DFT results

## amorphous In-Ga-Zn oxide (In:Ga:Zn = 2:1:3), In atom (bonded to 5 O; 3.20 Å from the defect) at interstitial H (charge +1; as a hydroxyl; nearest metals In at 2.6 Å, Ga at 2.6 Å, In at 2.7 Å, In at 3.1 Å and In at 3.2 Å)
HSE06 on r²SCAN geometries results
remark: such values missed their lab check, which had only other elements; a learned potential made the glass; includes a lasting rearrangement of the glass
¹¹⁵In nuclear quadrupole coupling constant (C_Q): -224 MHz

## a-InZnO (In:Zn = 1:2), In atom (bonded to 6 O at 2.12 to 2.34 Å), defect-free, quenched sample 6
HSE06 on r²SCAN geometries results
remark: such values missed their lab check, which had only other elements; a learned potential made the glass; the sign means little, as η is near 1
¹¹⁵In nuclear quadrupole coupling constant (C_Q): -110 MHz